Simulation summary

Formula  System  Functional  Remark  log10[uptake rate on W(110) / uptake rate on Si3N4] at 150 °C  log10[uptake rate on W(110) / uptake rate on Si3N4] at 250 °C  log10[uptake rate on W(110) / uptake rate on Si3N4] at 350 °C
bare W(110) vs. amorphous Si3N4 (4.3 nm⁻² NH2, 4.3 nm⁻² NH)  initial uptake of tris(dimethylamino)silane after the inhibitor (dimethylamino)trimethylsilane (100 Pa; a layer with a one-molecule gap in each cell wherever it stays), P_prec = 10 Pa  transition-state theory on optB88-vdW//r2SCAN+rVV10 (no better than guessing on published processes)  r2SCAN+rVV10 missed its lab check on sticking probabilities; first steps on ideal surfaces, not a film's selectivity; one patch of a glass that a learned potential made; the reference surface relaxed to a lower form; the slab has a lower form; this approach missed its lab check on selectivity; uptake on W(110) is rough  10.6  9.9  9.3